Calculated properties

YHf3F15 (P-1); r²SCAN; volume 13 Å³ per atom
YWN3 (Ama2); r²SCAN; bulk modulus 133 GPa